Computed values

tetragonal K4LiSn2N3 (I4/mmm, #139)
functional: r2SCAN meta-GGA
ρ: 2.68 g/cm^3
E_hull (compound itself excluded from the hull): 267 meV per atom
cohesive energy per atom: 2.61 eV atom⁻¹
DOS(EF): 0.37 per eV per atom